uncovered (0001) face of ruthenium, Cl atom (bonded to W) of intact adsorbed WCl5, θ = 0.99 nm⁻² by r2SCAN ΔSCF on r2SCAN+rVV10 geometries (remark: not checked against measurements; at best metastable, as a reacted form is lower) → Cl 2p3/2 BE shift, initial-state part (adsorbate-free surface WF added, reference: Cl bonded to H in gas-phase HCl) -0.93 eV
H-terminated Si(100)-(2×1) (one H per dimer atom), Cl atom (bonded to Nb; Cl-Nb 2.33 Å; one of 4 alike) of intact adsorbed NbCl5, θ = 0.85 nm⁻² by r2SCAN ΔSCF on r2SCAN+rVV10 geometries (remark: not checked against measurements) → initial-state part of the Cl 2p3/2 shift (relative to Cl bonded to Nb in gaseous NbCl5, 2.27 Å from its heavy neighbour) -0.94 eV
uncovered (110) face of molybdenum, Cl atom (bonded to Ta) of intact adsorbed TaCl5, θ = 0.89 nm⁻² by r2SCAN ΔSCF on r2SCAN+rVV10 geometries (remark: not checked against measurements; at best metastable, as a reacted form is lower) → initial-state part of the Cl 2p3/2 shift (relative to Cl bonded to Ta in gaseous TaCl5, 2.27 Å from its heavy neighbour, after adding the adsorbate-free surface's work function) -2.21 eV
amorphous Si3N4 with 4.3 NH2 and 4.3 NH per nm², Cl atom (bonded to Cl; accepting an H bond from N) of intact adsorbed Cl2, coverage 0.86 per nm² by r2SCAN ΔSCF on r2SCAN+rVV10 geometries (remark: not checked against measurements; one small patch, and a learned potential made the glass; the surface is metastable, as it has a lower form) → Cl 2p3/2 core-level shift in the initial-state approximation (referenced to Cl bonded to Cl in gas-phase Cl2) -3.31 eV
uncovered (111) face of iridium, Cl atom (bonded to Mo) of intact adsorbed MoCl5, θ = 0.98 nm⁻² by r2SCAN ΔSCF on r2SCAN+rVV10 geometries (remark: not checked against measurements; may be in another magnetic state) → Cl 2p3/2 BE shift, initial-state part (adsorbate-free surface WF added, reference: Cl bonded to H in gas-phase HCl) -0.42 eV